{"compound": "Cu", "space_group": "Fm-3m", "system": "free-standing 0.25 nm thick (110) film, 2 atomic layers", "method": "RPBE on rescaled r2SCAN geometries", "remark": "not checked against measurements", "excess energy with respect to bulk at 0 K [eV atom⁻¹]": 0.701, "excess energy per unit nominal surface area at 0 K [J/m²]": 1.18}
{"compound": "cobalt metal", "space_group": "No. 194", "system": "free-standing 0.46 nm diameter [2-1-10] nanowire, periodic cell containing 4 atoms", "method": "DFT (PBEsol)", "remark": "not checked against measurements", "excess energy with respect to bulk at 0 K [eV atom⁻¹]": 1.677, "excess energy per unit nominal surface area at 0 K [J/m²]": 3.01}
{"compound": "WSi2", "space_group": "I4/mmm", "system": "free-standing 2.27 nm thick (110) film, 10 atomic layers", "method": "PBEsol on rescaled r2SCAN geometries", "remark": "not checked against measurements", "excess energy with respect to bulk at 0 K [eV atom⁻¹]": 0.188, "excess energy per unit nominal surface area at 0 K [J/m²]": 2.56}
{"compound": "TiSi2", "space_group": "Fddd", "system": "free-standing 0.47 nm diameter [100] nanowire, with a the shortest axis and c the longest, 6 atoms per repeat, as Ti2Si4", "method": "PBEsol on rescaled r2SCAN geometries", "remark": "not checked against measurements; partly reconstructed from the ideal cut", "excess energy with respect to bulk at 0 K [eV atom⁻¹]": 1.504, "excess energy per unit nominal surface area at 0 K [J/m²]": 2.05}
{"compound": "elemental silver", "space_group": "No. 225", "system": "free-standing 0.73 nm thick (110) film, 5-atomic-layer-thick film", "method": "PBEsol on rescaled r2SCAN geometries", "remark": "not checked against measurements", "excess energy with respect to bulk at 0 K [eV atom⁻¹]": 0.340, "excess energy per unit nominal surface area at 0 K [J/m²]": 1.17}
{"compound": "metallic rhodium", "space_group": "No. 225", "system": "free-standing 3.04 nm thick (100) film, 16-atomic-layer-thick film", "method": "RPBE on rescaled r2SCAN geometries", "remark": "not checked against measurements", "excess energy with respect to bulk at 0 K [eV atom⁻¹]": 0.122, "excess energy per unit nominal surface area at 0 K [J/m²]": 2.10}
{"compound": "tantalum metal", "space_group": "No. 229", "system": "free-standing 1.32 nm diameter [100] nanowire, periodic cell containing 25 atoms", "method": "PBEsol on rescaled r2SCAN geometries", "remark": "not checked against measurements", "excess energy with respect to bulk at 0 K [eV atom⁻¹]": 0.943, "excess energy per unit nominal surface area at 0 K [J/m²]": 2.80}
{"compound": "gold", "space_group": "No. 225", "system": "free-standing 1.56 nm diameter [100] nanowire, periodic cell containing 45 atoms", "method": "DFT (r2SCAN)", "remark": "not checked against measurements", "excess energy with respect to bulk at 0 K [eV atom⁻¹]": 0.320, "excess energy per unit nominal surface area at 0 K [J/m²]": 1.14}
{"compound": "TaP", "space_group": "I41md", "system": "free-standing 1.14 nm thick (001) film, 8 atomic layers, unlike faces with the top one Ta-terminated", "method": "RPBE on rescaled r2SCAN geometries", "remark": "not checked against measurements", "excess energy with respect to bulk at 0 K [eV atom⁻¹]": 0.398, "excess energy per unit nominal surface area at 0 K [J/m²]": 2.27}
{"compound": "MoP", "space_group": "P-6m2", "system": "free-standing 1.75 nm thick (0001) film, 11 atomic layers, both faces Mo-terminated", "method": "PBEsol on rescaled r2SCAN geometries", "remark": "not checked against measurements", "E − E_bulk per atom (0 K, μ of excess atoms set to that of metallic Mo) [eV atom⁻¹]": 0.353, "excess energy normalised by nominal surface area (T = 0 K, extra atoms referred to molybdenum metal) [J/m²]": 3.48}
{"compound": "nickel monoaluminide", "space_group": "No. 221", "system": "free-standing 1.73 nm thick (111) film, 21-layer slab, Al-terminated on both sides", "method": "PBEsol on rescaled r2SCAN geometries", "remark": "not checked against measurements", "E − E_bulk per atom (0 K, μ of excess atoms set to that of metallic Al) [eV atom⁻¹]": 0.141, "excess energy normalised by nominal surface area (T = 0 K, extra atoms referred to aluminum metal) [J/m²]": 1.67}
{"compound": "rhodium monosilicide", "space_group": "No. 198", "system": "free-standing 1.07 nm diameter [110] nanowire, 46-atom Rh23Si23 repeat unit", "method": "RPBE on rescaled r2SCAN geometries", "remark": "not checked against measurements", "excess energy with respect to bulk at 0 K [eV atom⁻¹]": 0.480, "excess energy per unit nominal surface area at 0 K [J/m²]": 1.56}
{"compound": "TiN", "space_group": "Fm-3m", "system": "free-standing 0.61 nm thick (111) film, 5 atomic layers, both faces Ti-terminated", "method": "RPBE on rescaled r2SCAN geometries", "remark": "not checked against measurements", "E − E_bulk per atom (0 K, μ of excess atoms set to that of metallic Ti) [eV atom⁻¹]": 0.327, "excess energy normalised by nominal surface area (T = 0 K, extra atoms referred to titanium metal) [J/m²]": 1.65}
{"compound": "niobium metal", "space_group": "No. 229", "system": "free-standing 0.99 nm diameter [111] nanowire, periodic cell containing 12 atoms", "method": "PBEsol on rescaled r2SCAN geometries", "remark": "not checked against measurements; the relaxation wasn't fully converged", "excess energy with respect to bulk at 0 K [eV atom⁻¹]": 1.124, "excess energy per unit nominal surface area at 0 K [J/m²]": 2.48}
{"compound": "rhodium aluminide", "space_group": "No. 221", "system": "free-standing 1.47 nm thick (110) film, 7-atomic-layer-thick film", "method": "RPBE on rescaled r2SCAN geometries", "remark": "not checked against measurements", "excess energy with respect to bulk at 0 K [eV atom⁻¹]": 0.184, "excess energy per unit nominal surface area at 0 K [J/m²]": 1.60}
{"compound": "platinum", "space_group": "No. 225", "system": "free-standing 1.26 nm diameter [110] nanowire, periodic cell containing 23 atoms", "method": "RPBE on rescaled PBEsol geometries", "remark": "not checked against measurements", "excess energy with respect to bulk at 0 K [eV atom⁻¹]": 0.445, "excess energy per unit nominal surface area at 0 K [J/m²]": 1.44}
{"compound": "Ru", "space_group": "P63/mmc", "system": "free-standing 2.99 nm thick (0001) film, 14 atomic layers", "method": "DFT (r2SCAN)", "remark": "not checked against measurements", "excess energy with respect to bulk at 0 K [eV atom⁻¹]": 0.161, "excess energy per unit nominal surface area at 0 K [J/m²]": 2.84}
{"compound": "Mo", "space_group": "Im-3m", "system": "free-standing 1.64 nm diameter [111] nanowire, 37 atoms per repeat", "method": "RPBE on rescaled r2SCAN geometries", "remark": "not checked against measurements", "excess energy with respect to bulk at 0 K [eV atom⁻¹]": 0.666, "excess energy per unit nominal surface area at 0 K [J/m²]": 2.76}
{"compound": "tungsten monocarbide", "space_group": "No. 187", "system": "free-standing 4.97 nm thick (0001) film, 35-layer slab, W-terminated on both sides", "method": "RPBE on rescaled r2SCAN geometries", "remark": "not checked against measurements", "E − E_bulk per atom (0 K, μ of excess atoms set to that of metallic W) [eV atom⁻¹]": 0.083, "excess energy normalised by nominal surface area (T = 0 K, extra atoms referred to tungsten metal) [J/m²]": 3.13}
{"compound": "osmium", "space_group": "No. 194", "system": "free-standing 0.86 nm thick (0001) film, 4-atomic-layer-thick film", "method": "DFT (r2SCAN)", "remark": "not checked against measurements", "excess energy with respect to bulk at 0 K [eV atom⁻¹]": 0.653, "excess energy per unit nominal surface area at 0 K [J/m²]": 3.22}
{"compound": "cobalt monoaluminide", "space_group": "No. 221", "system": "free-standing 2.96 nm thick (100) film, 21-layer slab, Al-terminated on both sides", "method": "DFT (PBEsol)", "remark": "not checked against measurements", "E − E_bulk per atom (0 K, μ of excess atoms set to that of metallic Al) [eV atom⁻¹]": 0.071, "excess energy normalised by nominal surface area (T = 0 K, extra atoms referred to aluminum metal) [J/m²]": 1.51}
{"compound": "wolfram", "space_group": "No. 229", "system": "free-standing 0.48 nm thick (100) film, 3-atomic-layer-thick film", "method": "RPBE on rescaled r2SCAN geometries", "remark": "not checked against measurements", "excess energy with respect to bulk at 0 K [eV atom⁻¹]": 1.700, "excess energy per unit nominal surface area at 0 K [J/m²]": 3.99}
{"compound": "RuAl", "space_group": "Pm-3m", "system": "free-standing 1.04 nm thick (100) film, 7 atomic layers, both faces Al-terminated", "method": "RPBE on rescaled r2SCAN geometries", "remark": "not checked against measurements", "E − E_bulk per atom (0 K, μ of excess atoms set to that of metallic Al) [eV atom⁻¹]": 0.098, "excess energy normalised by nominal surface area (T = 0 K, extra atoms referred to aluminum metal) [J/m²]": 0.60}
{"compound": "cobalt monosilicide", "space_group": "No. 198", "system": "free-standing 1.1 nm thick (100) film, 20 layers of atoms, each face ending in cobalt and silicon, cut 0.87 Å above the Co/Si layer beneath", "method": "RPBE on rescaled r2SCAN geometries", "remark": "not checked against measurements", "excess energy with respect to bulk at 0 K [eV atom⁻¹]": 0.217, "excess energy per unit nominal surface area at 0 K [J/m²]": 1.75}